formula  space group  experiment  theory  bulk modulus [GPa]
rutile MnF2  P42/mnm  bulk modulus = 86 GPa  vdW-DF2  84
alpha-Fe₂O₃  R3̄c, no. 167  bulk modulus = 207 GPa (hematite)  MS2  252
3C-SiC  F-43m  bulk modulus = 224 GPa (β (cubic))  PET-MAD, Reuss's bound at 300 K, on a structure that the potential relaxed and DFT didn't  199
hcp Mg  P63/mmc  bulk modulus = 35.6 GPa (polycrystal)  revTPSS  38